formula, system, functional, remark, "core-level W 4f7/2 binding energy (from the Fermi level, calibrated to one measured line) [eV]", core-level W 4f7/2 binding-energy shift (relative to the substrate's own line) [eV]
W(110) (clean surface), "surface W atom (bonded to 10 W, and to Cl and Ti of the adsorbate; 0.1 Å above the adsorbate-free surface's top heavy atom; one of 3 alike) beside the adsorbed product of the step TiCl4 → TiCl3* + Cl*, adsorbate coverage of 0.88 per nm²", RPBE ΔSCF on r2SCAN+rVV10 geometries, "its lab check passed, but had no case like this; the product may have lower forms", 31.30, -0.09